{"compound": "PbGe(BO3)2", "space_group": "R-3", "method": "r2SCAN", "electron effective mass [m_e]": 0.62}